We ran HSE06 on tetragonal Cd8Pt (space group I4/mmm, no. 139) and found that its formation energy is -0.10 eV/atom.
When monoclinic Ga4CuAu2 (space group C2/m, no. 12) (P = 1 GPa) is calculated with WC, the density of states within about 0.2 eV of the Fermi level is 0.322 states/eV per atom.
When tetragonal Cu3Ti2 (space group I4/mmm, no. 139) (strained +0.75% in shear between [001] and [100]) is calculated with r2SCAN, the density of states within about 0.2 eV of the Fermi level is 0.537 states/eV per atom, the spin polarisation near the Fermi level is -18.53 % and the largest spin moment on one atom is 0.517 μB.
When Ga6BAs7 (space group R3m) is calculated with r2SCAN, the density is 5.260 g/cm³, the mean distance to the nearest neighbour is 2.369 Å, the lattice constant a is 3.930 Å, the lattice constant c is 67.52 Å and the mean distance from the Ga site to its 4 nearest neighbours is 2.430 Å.
When orthorhombic Rb2KCs3O6 (space group Imm2, no. 44) ((001) in-plane biaxial strain of -1.2%) is calculated with HSE06, the calculated smallest direct gap is 3.274 eV, the hole mass (harmonic mean over directions) is 2.023 m_e, the energy relative to the unstrained cell is 1.323 meV/atom and the mean in-plane stress, positive in tension is -0.598 GPa.
We ran r2SCAN on trigonal SnAg2P2 (space group P-3m1, no. 164) and found that its volume is 19.6 Å³/atom.
We ran r2SCAN on orthorhombic WCrB8 (space group Pmn21, no. 31) (P = 12 GPa) and found that its volume is 7.7 Å³/atom.
We ran HSE06+D3(BJ) on orthorhombic C5H10CdN4O4S2 (space group P212121, no. 19) (remark: doubtful) and found that its hole mass (harmonic mean over directions) is 6.019 m_e.
We ran r2SCAN on tetragonal Pt2ZrY (space group P4/mmm, no. 123) and found that its density is 11.75 g/cm³, its mean distance to the nearest neighbour is 2.902 Å, its lattice constant a is 3.376 Å, its lattice constant c is 7.068 Å and its mean distance from the Zr site to its 8 nearest neighbours is 2.828 Å.
We ran PET-OMAD-S (machine-learned potential) on KLi2LaBi2 (space group P-3m1) and found that its bulk modulus is 19 GPa.
When orthorhombic Sc2LaSi4 (space group Immm, no. 71) ((001) in-plane biaxial strain of -1.5%) is calculated with SG4, the volume is 18.6 Å³/atom.
When HgPb4Se4Te (space group I4mm) is calculated with PET-OMat-S (machine-learned potential), the lowest optical phonon at the zone centre (negative if imaginary) is -48.43 cm⁻¹.
We ran SevenNet-l3i5 (machine-learned potential) on orthorhombic RhLi2Cs2O4 (space group Immm, no. 71) and found that its volume is 16.9 Å³/atom.
We ran G0W0+BSE on monoclinic AlLaSe2 (space group Cm, no. 8) and found that its median energy of the optical transitions is 3.603 eV.
We ran PBEsol on L12-ordered PtFe3 (↑↑↓) and found that its mean distance to the nearest neighbour is 2.597 Å.
We ran TPSS on hexagonal PdBaO3 (space group P63/mmc, no. 194) and found that its volume is 14.9 Å³/atom.
When orthorhombic Al6Ni2CaSr (space group Amm2, no. 38) is calculated with r2SCAN+rVV10, the density of states within about 0.2 eV of the Fermi level is 0.469 states/eV per atom.
We ran PBEsol on orthorhombic Au8TaZr3 (space group Immm, no. 71) and found that its density of states within about 0.4 eV of the Fermi level is 0.430 states/eV per atom.
We ran PBEsol on TbMnSb2 (space group P4/nmm) (+2.4% biaxial strain in the (001) plane, other dimensions held) and found that its mean distance to the nearest neighbour is 2.920 Å, its shortest distance from Mn to its first shell of neighbours is 2.687 Å and its longest distance from Mn to its first shell of neighbours is 3.361 Å.
When orthorhombic HgO is calculated with HSE06@PBE, the calculated smallest direct gap is 2.634 eV.
We ran LDA on LiF2H (space group R-3m) (+4.5% biaxial strain in the (11-20) plane, other dimensions held) and found that its energy relative to the unstrained cell is 15.90 meV/atom and its mean in-plane stress, positive in tension is 7.321 GPa.
We ran PBEsol on tetragonal In2Lu2La2O (space group I4/mmm, no. 139) (remark: without LO-TO splitting) and found that its highest zone-center phonon is 343 cm-1.
When rhombohedral BaGeF (space group R-3m, no. 166) is calculated with PBEsol, the calculated band gap is 0.00 eV.
When monoclinic Cd2Hg2S2TeSe (space group Cm, no. 8) (Cm site ordering) is calculated with PBEsol, the volume is 28.2 Å³/atom.
We ran r2SCAN on orthorhombic Al7Pt5 (space group Amm2, no. 38) and found that its density of states within about 0.4 eV of the Fermi level is 0.316 states/eV per atom.
When WRh2 (space group I4/mmm) is calculated with PBEsol, the elastic constant C13 is 201.3 GPa, the elastic constant C33 is 474.3 GPa, the elastic constant C44 is 174.3 GPa, the Poisson's ratio (Hill average) is 0.286, the longitudinal speed of sound in a polycrystal is 5.668 km/s and the transverse speed of sound in a polycrystal is 3.103 km/s.
When Sc4STe5 (space group C2/m) is calculated with MACE-MPA-0 (machine-learned potential), the volume is 28.4 Å³/atom.
When Au5Zn4Ge (space group P4/mmm) (at 8 GPa) is calculated with mBEEF, the calculated band gap is 0.00 eV.
When tetragonal Fe5USi3 (space group P4/mmm, no. 123) is calculated with PBEsol (remark: doubtful), the magnetic moment is 0.30 μB/atom.
We ran HSE06 on tetragonal AgNiTi4 (space group P4/mmm, no. 123) and found that its lowest optical phonon at the zone centre (negative if imaginary) is 96.57 cm⁻¹.
When C2H2Cl4 (space group P21/c) is calculated with HSE06, the calculated smallest direct gap is 6.801 eV and the hole mass (harmonic mean over directions) is 2.740 m_e.
We ran EAM (force field) on trigonal AlCuCo (space group P3m1, no. 156) and found that its bulk modulus is 88 GPa.